## Zn2TiO4 (space group Imma, orthorhombic), neutral missing zinc atom (4-fold site), 28-atom cell
r²SCAN results
net spin moment of the cell: 2.001 μB
largest spin moment on one atom: 0.199 μB